Simulation summary

With BEEF-vdW, we obtain for BaPdH₂ (R-3m, #166) a calculated band-gap energy of 1.1 eV.